DFT results

| compound | space group | case | theory | remark | b(⁶³Cu) in A∥ = a + 2b [MHz] |
|---|---|---|---|---|---|
| bixbyite In2O3 | Ia-3 | Cu atom occupying an In lattice site (Cu_In), charge -1, spin 1/2, on the In site with 6 O at a mean 2.19 Å, about C2 symmetry, nucleus: Cu with 4 O at 1.99 to 2.17 Å, part of the defect and with the most spin | DD-PBE0 on HSE06 geometries | transition-metal guests' couplings missed their lab check; the orbital term is left out, and may be large | -289 |
| B4 OZn | - | Cu–vacancy defect pair (Cu_Zn–V_Zn), charge 0, spin 3/2, about C1 symmetry, nucleus: Cu with 4 O at 1.82 to 1.94 Å, part of the defect and with the most spin | HSE06 | transition-metal guests' couplings missed their lab check; sensitive to the k-mesh; rough, as it's sensitive to the k-mesh; the orbital term is left out, and may be large | -28.6 |
| C | Fd-3m | Cu on C's site, charge -2, spin 1/2, about Cs symmetry, nucleus: Cu with 6 C at 1.78 to 2.49 Å, part of the defect and with the most spin | HSE06 | transition-metal guests' couplings missed their lab check; the orbital term is left out, and may be large | 204 |
| quartz (O2Si) | P3221 | Cu interstitial defect (Cu_i), charge 0, spin 1/2, about C2 symmetry, nucleus: Cu with 2 O at 2.15 to 2.16 Å and 1 Si at 2.33 Å, part of the defect and with the most spin | HSE06 | transition-metal guests' couplings missed their lab check; this charge is never the stable one; the orbital term is left out, and may be large | 26.3 |